DFT results

In2YLaO6 (Pmn21, #31) by DFT-LDA (remark: doubtful: it includes the strain energy of another functional's geometry) → formation energy -2.79 eV per atom
Zn2KCsP2 (P-3m1, #164) by PET-OMat-S (machine-learned potential) → formation energy -0.44 eV per atom
Sn5Ge4Si3 (P3m1) by DFT (PBEsol) → formation energy 0.13 eV per atom
Hf3VC4 (I4/mmm) by DFT-LDA (remark: doubtful: it includes the strain energy of another functional's geometry) → formation energy -0.83 eV per atom
Zr2Se3Te (P3m1, #156) by BEEF-vdW → formation energy -1.22 eV per atom
Ca2AsPS6 (R3) by mBEEF (remark: doubtful: it includes the strain energy of another functional's geometry) → formation energy -1.06 eV per atom
Si5Ge3 (P1, #1) by DFT (PBEsol) → formation energy 0.13 eV per atom
Ga2Cd2Sr (I4/mmm, #139) by MACE-MPA-0 (machine-learned potential) → formation energy -0.35 eV per atom
ZnPtTi (P-3m1, #164) by r2SCAN meta-GGA → formation energy -0.78 eV per atom
Al2MoW (Pm, #6) by HSE06 hybrid DFT (remark: doubtful: it includes the strain energy of another functional's geometry) → formation energy -0.09 eV per atom
AuCuAg2Cs4Te4 (Imm2, #44) by DFT (PBEsol) → formation energy -0.61 eV per atom
Ta2W2Ag (I4/mmm) by MACE-MPA-0 (machine-learned potential) (remark: doubtful: it relaxed to a cell whose proportions differ from the given one's by over 8%) → formation energy 0.20 eV per atom
Y2CF2 (P-3m1) by DFT-LDA → formation energy -2.64 eV per atom
NH4At (Imm2) by N12 → formation energy -0.45 eV per atom
YNiO3 (R-3c) by HSE06 hybrid DFT (remark: doubtful: it includes the strain energy of another functional's geometry) → formation energy -2.22 eV per atom
Hg4TeSe3 (P-43m, #215) by DFT (PBEsol) → formation energy -0.19 eV per atom